When Al3GaSb2As2 in Amm2, No. 38 is calculated with HSE06 hybrid DFT, the energy of mixing ΔE_mix (reference states: Al2SbAs and Ga2SbAs, both in space group Cmmm) is 4.104 meV/atom.